Crystal; Space group; Case; Functional; Result
GeSi2O6; C2; -1.2% uniaxial strain along [001]; rigid-ion Morse (force field); "energy relative to the unstrained cell 0.460 meV/atom; uniaxial stress, positive in tension -0.902 GPa"
Si6Ge5Sn; P3m1; +1% uniaxial strain along [0001]; GFN1-xTB (tight binding); density of states within about 0.4 eV of the Fermi level 0.101 states/eV per atom